G0W0 from HSE06 predicts that HgBeTe2 (I-42d) has a least direct gap by G0W0 from HSE06 of 2.22 eV and an excess of the least direct gap over the band gap by G0W0 from HSE06 of 0.00 eV.